Simulation summary

amorphous In-Ga-Zn oxide (In:Ga:Zn = 1:1:2), Ga atom (neighbours O at 1.82, 1.85 and 1.89 Å; H at 1.56 Å; nearest metal Ga at 2.97 Å; 1.56 Å from the defect) at interstitial H (charge -1; as H on metal; nearest metals Ga at 1.6 Å, Zn at 2.1 Å, Ga at 2.6 Å, Zn at 2.7 Å and Ga at 3.1 Å)
functional: r2SCAN ΔSCF
remark: not checked against measurements; a learned potential made the glass; usually not the lowest form at this charge; without the cell's charged background, about 0.2 eV higher per unit of positive charge
ΔBE(Ga 2p) relative to the Ga mean in the defect-free film: -0.22 eV

gallium(III) nitride (GaN), hydrogen-on-nitrogen substitution
functional: DD-RSH-CAM
H–Ga nearest-neighbour bond length for charge +2: 2.07 angstrom
H dopant offset from the lattice site at q = +2: 0.07 angstrom
H–Ga nearest-neighbour bond length for charge 0: 1.65 angstrom
H dopant offset from the lattice site at q = 0: 1.19 angstrom

CH4 adsorbed on Ru/Si-terminated CsCl-type RuSi(110)
functional: optB88-vdW//rev-vdW-DF2
remark: the same calculation in rev-vdW-DF2 missed its lab check
energy of adsorption (negative = exothermic): -0.16 eV

the reaction SiH2N(C(CH3)(NCH3))(CH3)* → SiHN(C(CH3)(NCH3))(CH3)* + H* on Si-terminated IrSi(011) (axes b < a < c)
functional: rev-vdW-DF2
remark: this method missed its lab check; the saddle has no imaginary mode on a rigid slab; the barrier may be too low, as DFT didn't follow the whole path
activation energy from the adsorbed reactant: 0.31 eV

clean Pt(111) surface, one impact of a neutral 6.8 eV Xe atom, incident at 30° from the normal, on a line that passes 0.41 Å from Pt at the top and 0.81 Å from Pt 2.3 Å below the top, slab at 0 K, depths below the host's highest atom, negative above it
functional: r2SCAN molecular dynamics
remark: one trajectory, not a mean
depth z of the projectile 1.3 fs into the simulation: -4.41 angstrom
depth z of the projectile 24 fs into the simulation: -3.78 angstrom
depth z of the projectile 44.4 fs into the simulation: -3.21 angstrom
depth z of the projectile 65 fs into the simulation: -2.65 angstrom
depth z of the projectile 86.5 fs into the simulation: -2.11 angstrom
depth z of the projectile 101.9 fs into the simulation: -1.87 angstrom

gas-phase dissociative electron attachment e⁻ + Cu(OiPr) → Cu⁻ + OiPr
functional: r2SCAN-D4//ωB97X-D3(BJ)
remark: not checked against measurements
Eth (thermochemical, 0 K): 1.40 eV

Mo2N [I41/amd], Co migration by the vacancy mechanism, on Mo's site, paired with a vacancy of Mo, rich limits set by the pure elements or spontaneous vacancies, ignoring other compounds
functional: optB86b-vdW on r2SCAN geometries
remark: the same calculation in r2SCAN missed its lab check; the host's order may not be its lowest; the perfect host can distort, which makes this less sure; may not be converged with the cell's size; a lower path may be missing; diffusion in real samples may be far faster
Mo-rich activation energy for diffusion via equilibrium vacancies: 2.79 eV
N-rich activation energy for diffusion via equilibrium vacancies: 2.54 eV

gaseous IrCl3⁺, doublet, cation of: iridium trichloride
functional: ωB97X-D3(BJ)
remark: a ground state's spin is unsure
Hirshfeld charge q(Ir): 0.46 e
minimum Hirshfeld charge on a single Cl atom: 0.15 e
most positive stockholder (Hirshfeld) charge of any Cl atom: 0.20 e
Hirshfeld spin on Ir: 0.70
lowest Hirshfeld atomic spin density among the Cl atoms: -0.02
highest Hirshfeld spin population among the chlorine atoms: 0.16